Task: estimate the PBE result for HgPSe2 in R-3m.
Answer: enthalpy of formation 0.10 eV atom⁻¹

Q: What does SCAN give for Ti4IrPd3 in P4/mmm (remark: doubtful: it includes the strain energy of another functional's geometry)?
A: The enthalpy of formation is -0.71 eV atom⁻¹.

Task: estimate the PBEsol result for orthorhombic Si7C4Ge3 in Imm2, orthorhombic.
Answer: enthalpy of formation 0.20 eV atom⁻¹

Q: What does SCAN give for monoclinic InGaNSb in Pm, monoclinic (remark: doubtful: it includes the strain energy of another functional's geometry)?
A: The enthalpy of formation is 0.05 eV atom⁻¹.

Task: estimate the r2SCAN result for trigonal InScNAs in P3m1, trigonal.
Answer: enthalpy of formation -0.78 eV atom⁻¹

Q: What does PBEsol give for tetragonal V2S5 in I4/mmm, tetragonal (remark: doubtful: it includes the strain energy of another functional's geometry)?
A: The enthalpy of formation is -0.36 eV atom⁻¹.

Task: estimate the LDA result for TiWO5 in I4mm.
Answer: enthalpy of formation -2.71 eV atom⁻¹

Q: What does PBEsol give for rhombohedral Hf2Ti3CN4 in R-3m, rhombohedral?
A: The enthalpy of formation is -1.74 eV atom⁻¹.

Q: What does MACE-MPA-0 (machine-learned potential) give for InGaAl2N4 in Pm?
A: The enthalpy of formation is -0.78 eV atom⁻¹.

Task: estimate the LAK result for monoclinic Pt2NiCu3 in Cm, monoclinic (remark: doubtful: it includes the strain energy of another functional's geometry).
Answer: enthalpy of formation -0.09 eV atom⁻¹

Q: What does r²SCAN+D3(BJ) give for rhombohedral Al2TeSe in R3m, rhombohedral?
A: The enthalpy of formation is -0.59 eV atom⁻¹.

Q: What does PET-MAD-S 1.6 (machine-learned potential) give for monoclinic WZrS2Te2 in Pm, monoclinic (remark: doubtful: it includes the strain energy of another functional's geometry)?
A: The enthalpy of formation is -0.85 eV atom⁻¹.

Task: estimate the PET-OMat-S (machine-learned potential) result for monoclinic LiAgCuTe2 in C2/m, monoclinic.
Answer: enthalpy of formation -0.14 eV atom⁻¹

Q: What does PBEsol give for KLiTa2O6 in C2?
A: The enthalpy of formation is -2.70 eV atom⁻¹.

Q: What does PBE+D3(BJ) give for monoclinic MgZnCl4 in P2/m, monoclinic?
A: The enthalpy of formation is -1.59 eV atom⁻¹.

Task: estimate the rVV10 result for monoclinic YGa2AlN4 in Pm, monoclinic (remark: doubtful: it includes the strain energy of another functional's geometry).
Answer: enthalpy of formation -0.93 eV atom⁻¹

Q: What does SevenNet-0 (machine-learned potential) give for Hf3ZrO8 in P-42m?
A: The enthalpy of formation is -3.49 eV atom⁻¹.

Task: estimate the LDA result for cubic LiZn in Fd-3m, cubic.
Answer: enthalpy of formation -0.23 eV atom⁻¹

Task: estimate the PBEsol result for trigonal Mg2SiO4 in P-3m1, trigonal (started as C2/m).
Answer: enthalpy of formation -2.71 eV atom⁻¹
When Mg2SiO4 (olivine, Pnma) is measured, the formation enthalpy is -2170.4 kJ/mol (298.15 K).

Task: estimate the PBEsol result for CuCoNi2 in P-6m2.
Answer: enthalpy of formation 0.02 eV atom⁻¹

Q: What does PBE give for tetragonal HfGeO4 in P-421m, tetragonal (remark: doubtful: it includes the strain energy of another functional's geometry)?
A: The enthalpy of formation is -2.50 eV atom⁻¹.

Task: estimate the LDA result for SbB2N3 in P3m1 (remark: doubtful: it includes the strain energy of another functional's geometry).
Answer: enthalpy of formation -0.13 eV atom⁻¹

Task: estimate the PBEsol result for tetragonal PbHgTe2 in P4/mmm, tetragonal.
Answer: enthalpy of formation -0.17 eV atom⁻¹

Task: estimate the LDA result for NbTi3Si2Ge2 in Pm (remark: doubtful: it includes the strain energy of another functional's geometry).
Answer: enthalpy of formation -0.50 eV atom⁻¹

Q: What does LDA give for rhombohedral Zr3S in R-3c, rhombohedral (remark: doubtful: it includes the strain energy of another functional's geometry)?
A: The enthalpy of formation is -0.87 eV atom⁻¹.

Task: estimate the revPBE+D3(BJ) result for AuAlO2 in R-3m.
Answer: enthalpy of formation -1.57 eV atom⁻¹

Q: What does PBEsol give for tetragonal Ba2CaTi3O9 in P4/mmm, tetragonal?
A: The enthalpy of formation is -3.21 eV atom⁻¹.

Task: estimate the r2SCAN result for monoclinic TiNb2TaC4 in P2/m, monoclinic.
Answer: enthalpy of formation -0.83 eV atom⁻¹

Q: What does PBE give for tetragonal MgNiGa4 in I4/mcm, tetragonal?
A: The enthalpy of formation is -0.19 eV atom⁻¹.

Task: estimate the PBE+rVV10L result for rhombohedral Pb2SnTiO6 in R3m, rhombohedral (remark: doubtful: it includes the strain energy of another functional's geometry).
Answer: enthalpy of formation -1.96 eV atom⁻¹

Task: estimate the PET-OMAD-S (machine-learned potential) result for h-BN in P63/mmc, hexagonal (remark: doubtful: it includes the strain energy of another functional's geometry).
Answer: enthalpy of formation -1.35 eV atom⁻¹
Measurements on BN (P63/mmc) find a formation enthalpy of -254 kJ/mol (hexagonal (graphite-like)).

Task: estimate the AM05 result for a sheet of Nb2ReS6 (remark: doubtful: it includes the strain energy of another functional's geometry).
Answer: enthalpy of formation -0.95 eV atom⁻¹